First-principles data

Within MACE-MPA-0+D3(BJ) (machine-learned potential), Br6 K2 La1 Rb1 [No. 146] (+1% biaxial strain in the (0001) plane, other dimensions held) is found to have a ΔE vs. the undeformed cell of 0.804 meV per atom and a direction-averaged in-plane stress σ<sub>ip</sub> (positive for tension) of 0.309 GPa.

Ga1 Hf1 Zn1 [No. 74] was studied in PBEsol, where its electron-phonon resistivity at 300 K equals 25.5 μΩ cm.

ordered Hg<sub>0.4</sub>Zn<sub>0.6</sub>S [No. 160] was studied in LDA, where its bulk modulus B<sub>0</sub> equals 75 GPa.

Within DD-PBE0, ZnAl<sub>2</sub>O<sub>4</sub> spinel [No. 227] (-1.5% biaxial strain in the (001) plane) is found to have a computed bandgap of 7.27 eV.

Au2 Ta1 Zr5 [No. 115] was studied in HSE06, where its bulk modulus B<sub>0</sub> equals 138 GPa.

Within PBEsol+DMFT, As1 Mg1 Pd5 [No. 123] is found to have a maximum long-time d-shell magnetic moment in the paramagnetic phase of 0.000 μB, a highest instantaneous on-site magnetic moment of the d electrons of 0.650 μB and a m*/m<sub>band</sub> of 1.018.

Within PBEsol, ordered Si<sub>0.5</sub>Sn<sub>0.5</sub> [No. 38] (remark: without LO-TO splitting) is found to have a highest-frequency Γ mode without LO–TO splitting of 384 cm^-1.

Within MACE-MPA-0 (machine-learned potential), Fe1 V2 [No. 164] is found to have an isotropic shear modulus μ (Hill approximation) of 77.44 GPa, a polycrystalline Young's modulus (Hill) of 207.6 GPa, an elastic modulus C<sub>11</sub> of 318.4 GPa, an elastic modulus C<sub>12</sub> of 168.8 GPa, an elastic modulus C<sub>13</sub> of 161.7 GPa and an elastic modulus C<sub>33</sub> of 333.2 GPa.

Within LDA, As1 Bi3 Ga4 [No. 160] is found to have a density of states within about 0.2 eV of the Fermi energy of 0.103 states/eV per atom.

Within PET-MAD-S 1.6 (machine-learned potential), Be1 Li1 P1 [No. 187] is found to have an E<sub>form</sub> of -0.59 eV per atom.

Within rSCAN, TiP-type ZrAs (+1.8% shear strain between [11-20] and [0001]) is found to have a density of states within about 0.2 eV of the Fermi energy of 0.319 states/eV per atom, a ΔE vs. the undeformed cell of 2.375 meV per atom and a shear stress τ of 2.068 GPa.

Mo1 Nb3 W2 [No. 10] (+0.75% uniaxial strain along [001]) was studied in PET-OMat-S (machine-learned potential), where its volume per atom equals 17.1 A^3/atom.